PET-MAD-S 1.6 (machine-learned potential) run on monoclinic Zr2P2O [C2/m], -1% isotropic strain within the (100) plane (remark: without LO-TO splitting) finished: highest-frequency Γ mode without LO–TO splitting = 589 cm-1
PET-MAD-S 1.6 (machine-learned potential) run on tetragonal SrPtGe3 [I4mm], [001] axis strained uniaxially by +1.2% (remark: without LO-TO splitting) finished: highest-frequency Γ mode without LO–TO splitting = 213 cm-1
r²SCAN run on BaInBO3F2 [P63/m] (remark: without LO-TO splitting) finished: highest-frequency Γ mode without LO–TO splitting = 1280 cm-1
MACE-MPA-0 (machine-learned potential) run on orthorhombic ScGa2AlN4 [Amm2] (remark: without LO-TO splitting) finished: highest-frequency Γ mode without LO–TO splitting = 659 cm-1
r²SCAN run on cubic barium aluminum tantalate [Fm-3m], at p = 10 GPa (remark: without LO-TO splitting) finished: highest-frequency Γ mode without LO–TO splitting = 840 cm-1
BLYP run on tetragonal BaHgF4 [P4/mmm] (remark: without LO-TO splitting) finished: highest-frequency Γ mode without LO–TO splitting = 361 cm-1
vdW-DF2 run on Ti2W [I4/mmm] (remark: without LO-TO splitting) finished: highest-frequency Γ mode without LO–TO splitting = 258 cm-1
HSE run on monoclinic Cd3In3P3Se2S [Cm], at p = 1 GPa (remark: without LO-TO splitting) finished: highest-frequency Γ mode without LO–TO splitting = 352 cm-1
GGA-PBEsol run on rhombohedral Pb2Sn2S3Se [R-3m], [0001] axis strained uniaxially by -4.5% (remark: without LO-TO splitting) finished: highest-frequency Γ mode without LO–TO splitting = 231 cm-1
GGA-PBEsol run on rhombohedral LiAl2NbO6 [R3] (remark: without LO-TO splitting) finished: highest-frequency Γ mode without LO–TO splitting = 732 cm-1
HSE run on YZrZn4 [F-43m], on the lattice of YZrAl4 (remark: without LO-TO splitting) finished: highest-frequency Γ mode without LO–TO splitting = 215 cm-1
r²SCAN run on AgMg2GaO4 [I-42m], +1.12% shear strain between [001] and [100] (remark: without LO-TO splitting) finished: highest-frequency Γ mode without LO–TO splitting = 651 cm-1
rVV10 run on OsO4 [I-42m], at 6 GPa (remark: without LO-TO splitting) finished: highest-frequency Γ mode without LO–TO splitting = 974 cm-1
LDA run on tetragonal Fe2AlSi [P4/mmm], -3.6% isotropic strain within the (100) plane (remark: without LO-TO splitting) finished: highest-frequency Γ mode without LO–TO splitting = 458 cm-1
GGA-PBEsol run on rhombohedral Fe7Co [R-3m] (remark: without LO-TO splitting) finished: highest-frequency Γ mode without LO–TO splitting = 303 cm-1
PET-OMat-S (machine-learned potential) run on rhombohedral SrBa2Zn2Ga2 [R-3m] (remark: without LO-TO splitting) finished: highest-frequency Γ mode without LO–TO splitting = 155 cm-1
HSE run on Hf2AlC MAX phase (remark: without LO-TO splitting) finished: highest-frequency Γ mode without LO–TO splitting = 616 cm-1
HSE run on monoclinic Mg3Zn3S2Se4 [Cm], [010] axis strained uniaxially by +1% (remark: without LO-TO splitting) finished: highest-frequency Γ mode without LO–TO splitting = 344 cm-1
SevenNet-l3i5 (machine-learned potential) run on NiPtF6 [R-3] (remark: without LO-TO splitting) finished: highest-frequency Γ mode without LO–TO splitting = 553 cm-1
rVV10 run on BaSrGe4P4 [P2/m] (remark: without LO-TO splitting) finished: highest-frequency Γ mode without LO–TO splitting = 293 cm-1
PBEsol+SOC run on Rb2Na2HgAs2 [R-3m], on the lattice of K2Na2HgAs2 (remark: without LO-TO splitting) finished: highest-frequency Γ mode without LO–TO splitting = 259 cm-1
r²SCAN run on monoclinic Li6YLuP4 [C2/m], at the lattice parameters of Li6YLuAs4 (remark: without LO-TO splitting) finished: highest-frequency Γ mode without LO–TO splitting = 454 cm-1
EAM (force field) run on orthorhombic Ta7Mo [Cmmm], -1.6% isotropic strain within the (010) plane (remark: without LO-TO splitting) finished: highest-frequency Γ mode without LO–TO splitting = 192 cm-1
GGA-PBEsol run on rhombohedral strontium hexafluorotitanate [R-3m], -0.75% isotropic strain within the (0001) plane (remark: without LO-TO splitting) finished: highest-frequency Γ mode without LO–TO splitting = 624 cm-1